Calculated properties

compound; symmetry; system; theory; remark; isotropic hyperfine interaction with the ²⁹Si nucleus [MHz]; anisotropic ²⁹Si hyperfine constant b (A∥ = a + 2b) [MHz]
diamond cubic Si; Fd-3m; complex formed by a carbon interstitial and a substitutional antimony impurity, charge 0, spin 1/2, about Cs symmetry, nucleus: Si with 4 Si at 2.34 to 2.36 Å, 5.69 Å from the atom with the most spin, mean of 2 alike; PBEsol on HSE06 geometries; the isotropic part lacks core polarization; -11.2; -0.84
alpha-quartz SiO2; P3_221; complex formed by nitrogen replacing oxygen and gallium replacing silicon, charge +1, spin 1/2, about C1 symmetry, nucleus: Si with 3 O at 1.59 to 1.63 Å and 1 N at 1.82 Å, 1.82 Å from the atom with the most spin; r²SCAN on HSE06 geometries; the isotropic part lacks core polarization; 19.8; -1.05
beta-Si3N4; -; complex formed by carbon replacing silicon and carbon replacing silicon, charge -1, spin 1/2, about C1 symmetry, nucleus: Si with 4 N at 1.72 to 1.74 Å, 2.58 Å from the atom with the most spin; DD-PBE0 on HSE06 geometries; "this charge is never the stable one; the isotropic part lacks core polarization"; -81.0; -4.40
4H-SiC; -; complex formed by an oxygen interstitial and nitrogen replacing carbon, 4H polytype, charge 0, spin 1/2, on the quasi-cubic site of C, about Cs symmetry, nucleus: Si with 4 C at 1.88 to 1.89 Å, 2.71 Å from the atom with the most spin, mean of 2 alike; DFT-HSE06; "this charge is never the stable one; the isotropic part lacks core polarization"; -22.2; -0.81